CH<sub>3</sub>N(CH<sub>3</sub>)CH<sub>2</sub>C(CH<sub>3</sub>)O adsorbed on the (10-11) facet of Ni<sub>2</sub>Al<sub>3</sub> with Al as the terminating layer was studied in optB88-vdW//rev-vdW-DF2 (remark: the same calculation in rev-vdW-DF2 missed its lab check on binding energies), where its adsorption free energy in the harmonic approximation at 200 °C and 10 Pa equals -1.68 eV, its adsorption free energy in the harmonic approximation at 300 °C and 10 Pa equals -1.35 eV and its adsorption free energy in the harmonic approximation at 400 °C and 10 Pa equals -1.02 eV.
Within r2SCAN+rVV10//rev-vdW-DF2, atomic Cl adsorbed on Rh(100) (remark: the same calculation in rev-vdW-DF2 missed its lab check on binding energies) is found to have an adsorption free energy in the harmonic approximation at 200 °C and 10 Pa of -3.08 eV, an adsorption free energy in the harmonic approximation at 300 °C and 10 Pa of -2.87 eV and an adsorption free energy in the harmonic approximation at 400 °C and 10 Pa of -2.67 eV.